[HSE06 on r2SCAN geometries] GaAs (F-43m) with Zn replacing 3.7% of the Ga atoms (8.1×10²⁰ cm⁻³), periodic array of neutral dopants, at the undoped r2SCAN lattice, no spin-orbit coupling (remark: not checked against measurements): root-mean-square matrix element for hole scattering by dopants, multiplied by the cell volume, at wavevector transfer 0.64 Å⁻¹ and 0.34 eV from the band edge = 33 eV Å³
[ωB97M-V/SMD//B3LYP-D4] the aqueous oxidation of the In-As bond of In(OH)2(H2O)-AsH2 (a cluster model of InAs) by Cl2, 3 further explicit waters, etchant at 1 mol/L, multistep oxidation (remark: this method missed its lab check; the metal has fewer neighbors than in many solids, so may react far more easily than its film; the metal may hold too few waters; ωB97M-V's barriers on metals are below measured ones): Gibbs energy of activation at 25 °C taken as the largest increase from the reactants or any preceding minimum = 31.1 kJ/mol, log10 of the reaction rate per bond in 1/s from the Eyring equation at 25 °C with 1 M etchant = 7.3
[B2GP-PLYP-D3(BJ)//ωB97X-D3(BJ)] dissociative electron attachment to gas-phase IrI yielding I⁻ and Ir (remark: not checked against measurements): minimum energy thermochemically required for the reaction at 0 K = -0.30 eV
[harmonic transition-state theory on r2SCAN+rVV10//rev-vdW-DF2] decomposition of adsorbed CH3C(C)C to adsorbed CH3CC and adsorbed atomic carbon on the Rh(111) surface (remark: the same calculation in rev-vdW-DF2 missed its lab check on barriers; the slab's lower magnetic state isn't used): log10 of the forward rate constant in s⁻¹ at 200 °C = 2.7, log10 of the forward rate constant in s⁻¹ at 300 °C = 4.7, log10 of the forward rate constant in s⁻¹ at 400 °C = 6.0, log10 of the reverse rate coefficient in s⁻¹ per surface site at 300 °C, for unit coverages of the reacting species = 2.7